Computed values

| formula | symmetry | method | result |
|---|---|---|---|
| GaHf3B3Sb2 | P321, No. 150 | GGA-PBEsol | density 10.26 g/cm^3; E_compound − E_competing phases 162 meV per atom; DOS at the Fermi level 0.41 per eV per atom |
| Be3ZnTe4 | P3m1, No. 156 | r2SCAN+rVV10 | density 5.25 g/cm^3; E_compound − E_competing phases 29 meV per atom; E_coh 3.37 eV atom⁻¹ |